DFT results

PBEsol gives a neutral nitrogen vacancy (site 3 of 6) in ordered Ga0.5Al0.5N in Cm, No. 8 (24-atom cell) a mean outward relaxation of the nearest neighbours around the defect of -0.034 Å and a maximum host-atom displacement Δr_max of 0.113 Å.

PBE predicts that a neutral silicon vacancy in willemite-II trisilicon tetranitride in I-43d, No. 220 (28-atom cell) has a mean outward relaxation of the nearest neighbours around the defect of 0.128 Å and a maximum host-atom displacement Δr_max of 0.159 Å.

PBEsol gives a neutral Sb vacancy (site 2 of 3) in BiSb3Te6 in Cm (30-atom cell) a mean outward relaxation of the nearest neighbours around the defect of -0.045 Å and a maximum host-atom displacement Δr_max of 0.387 Å.

PBEsol gives neutral zinc on the magnesium site in MgZn2S3 in P3m1, No. 156 (24-atom cell) a mean outward relaxation of the nearest neighbours around the defect of -0.080 Å and a maximum host-atom displacement Δr_max of 0.105 Å.

r²SCAN+D3(BJ) gives a neutral sulfur vacancy (site 4 of 4) in ordered W0.5Mo0.5SSe in P3m1, No. 156 (36-atom cell) a mean outward relaxation of the nearest neighbours around the defect of -0.041 Å and a maximum host-atom displacement Δr_max of 0.041 Å.

PBE predicts that a neutral arsenic vacancy in ordered TaAs0.5P0.5 in Imm2, No. 44 (36-atom cell) has a mean outward relaxation of the nearest neighbours around the defect of -0.018 Å and a maximum host-atom displacement Δr_max of 0.051 Å.

PBEsol gives a neutral germanium vacancy in GeSi2N4 in P21/m, No. 11 (28-atom cell) a mean outward relaxation of the nearest neighbours around the defect of 0.074 Å and a maximum host-atom displacement Δr_max of 0.137 Å.

PBEsol gives neutral gallium on the indium site in ordered In0.5Ga0.5AlO3 in R3, No. 146 (40-atom cell) a mean outward relaxation of the nearest neighbours around the defect of -0.102 Å and a maximum host-atom displacement Δr_max of 0.159 Å.

PBE gives a neutral strontium vacancy in strontium diiodide in Fm-3m, No. 225 (24-atom cell) a mean outward relaxation of the nearest neighbours around the defect of 0.111 Å and a maximum host-atom displacement Δr_max of 0.111 Å.

r²SCAN gives a neutral lanthanum vacancy in cubic lanthanum dihydride (48-atom cell) a mean outward relaxation of the nearest neighbours around the defect of 0.306 Å and a maximum host-atom displacement Δr_max of 0.306 Å.

PBE+D3(BJ) predicts that a neutral tin vacancy (site 2 of 2) in TiSn3Se8 in P-3m1, No. 164 (36-atom cell) has a mean outward relaxation of the nearest neighbours around the defect of -0.317 Å and a maximum host-atom displacement Δr_max of 0.784 Å.

PBE+D3(BJ) predicts that a neutral S-on-Mo antisite (next to 3 S and 3 Se) in Mo2SSe3 in P3m1 (24-atom cell) has a mean outward relaxation of the nearest neighbours around the defect of 0.088 Å and a maximum host-atom displacement Δr_max of 0.130 Å.

PBEsol predicts that neutral tantalum on the lithium site in LiInTa2N4 in I-4m2, No. 119 (32-atom cell) has a mean outward relaxation of the nearest neighbours around the defect of -0.021 Å and a maximum host-atom displacement Δr_max of 0.143 Å.

r²SCAN gives a neutral oxygen vacancy (next to 2 Sc and 1 Ta) in wolframite-type scandium orthotantalate (24-atom cell) a mean outward relaxation of the nearest neighbours around the defect of -0.020 Å and a maximum host-atom displacement Δr_max of 0.057 Å.

PBE gives a neutral nitrogen vacancy (site 1 of 3) in Sc6In2GaN9 in P-31m, No. 162 (36-atom cell) a mean outward relaxation of the nearest neighbours around the defect of 0.054 Å and a maximum host-atom displacement Δr_max of 0.221 Å.

PBEsol gives a neutral selenium vacancy in MgCd2S2Se in Cm, No. 8 (under -2.4% of biaxial strain in the (11-20) plane (on the ordered crystal's own axes), 24-atom cell) a mean outward relaxation of the nearest neighbours around the defect of -0.332 Å and a maximum host-atom displacement Δr_max of 0.600 Å.

PBEsol gives a neutral Zr vacancy (site 1 of 2) in Zr3NbC4 in R-3m (32-atom cell) a mean outward relaxation of the nearest neighbours around the defect of 0.074 Å and a maximum host-atom displacement Δr_max of 0.080 Å.

r²SCAN gives neutral tin on the hafnium site in Hf2CSn MAX phase (32-atom cell) a mean outward relaxation of the nearest neighbours around the defect of 0.081 Å and a maximum host-atom displacement Δr_max of 0.090 Å.

PBE gives a neutral molybdenum vacancy (next to 4 Ir and 8 Mo) in Mo6IrCu in P4/mmm, No. 123 (32-atom cell) a mean outward relaxation of the nearest neighbours around the defect of -0.032 Å and a maximum host-atom displacement Δr_max of 0.058 Å.

PBE gives a neutral Cr-on-Li antisite in LiCrO2 in C2/m (32-atom cell) a mean outward relaxation of the nearest neighbours around the defect of -0.004 Å and a maximum host-atom displacement Δr_max of 0.094 Å.

PBE+D3(BJ) gives neutral selenium on the sulfur site (next to 3 V) in WVS2Se2 in P3m1, No. 156 (24-atom cell) a mean outward relaxation of the nearest neighbours around the defect of 0.039 Å and a maximum host-atom displacement Δr_max of 0.041 Å.

PBEsol gives a neutral arsenic vacancy in wurtzite boron monoarsenide in P63mc, No. 186 (36-atom cell) a mean outward relaxation of the nearest neighbours around the defect of 0.101 Å and a maximum host-atom displacement Δr_max of 0.112 Å.

PBE gives a neutral silicon vacancy in disilicon dinitride oxide in Cmc21, No. 36 (30-atom cell) a mean outward relaxation of the nearest neighbours around the defect of 0.130 Å and a maximum host-atom displacement Δr_max of 0.298 Å.

PBEsol predicts that a neutral hafnium vacancy (next to 2 C and 4 N) in Hf2Zr2CN3 in Imm2, No. 44 (32-atom cell) has a mean outward relaxation of the nearest neighbours around the defect of 0.092 Å and a maximum host-atom displacement Δr_max of 0.134 Å.